Q: What does r²SCAN+D3(BJ) give for C3H5N5 [P2_1/c] (at 2 GPa)?
A: The calculated energy band gap is 3.65 eV.

Q: What does r²SCAN give for Co2NiCu [P21/m] (+1.5% uniaxial strain along [100])?
A: The calculated energy band gap is 0.00 eV.

Q: What does MS0 give for B2 ZnYb [Pm-3m] (remark: 4f levels left out)?
A: The calculated energy band gap is 0.00 eV.

Q: What does r²SCAN give for mercuric sulfide (HgS) [P3m1]?
A: The calculated energy band gap is 0.00 eV.
Measurements on HgS (α, P3121) find a band gap of 2.03 eV (direct).

Task: estimate the HSE result for ZnGa2SSe3 [P1].
Answer: calculated energy band gap 2.69 eV

Task: estimate the HSE03 result for W2TaS4Se2 [P3m1] (+2.25% (0001) biaxial strain).
Answer: calculated energy band gap 0.00 eV

Q: What does GGA-PBEsol give for Ni3Co4Ga [P4/mmm]?
A: The calculated energy band gap is 0.00 eV.

Task: estimate the AM05 result for intermetallic Nb2NiAl3 [P6_3/mmc] (+2.4% (10-10) biaxial strain).
Answer: calculated energy band gap 0.00 eV

Q: What does HSE give for B2SbAs [Cm] (Cm configuration, 56% heteroatomic pairs)?
A: The calculated energy band gap is 1.31 eV.

Task: estimate the DD-r²SCANH result for xenon tetrafluoride (XeF4) [I4/m].
Answer: calculated energy band gap 7.93 eV

Task: estimate the HSE result for ordered Hg0.4Zn0.6Se [R3m].
Answer: calculated energy band gap 0.70 eV

Q: What does HSE12s give for In3N2P [Cmc2_1]?
A: The calculated energy band gap is 1.06 eV.

Q: What does DFT-LDA give for AuCl3 [P21/c] (+3% shear strain between [001] and [010])?
A: The calculated energy band gap is 1.05 eV.

Q: What does TPSS give for Cr2CN [Ama2]?
A: The calculated energy band gap is 0.00 eV.

Q: What does HSE give for HfV3SSe7 [Cm]?
A: The calculated energy band gap is 0.00 eV.

Q: What does PBEsol+D3(BJ) give for Li2PbO3 [Cmc21] (on the lattice of Li2GeO3)?
A: The calculated energy band gap is 0.97 eV.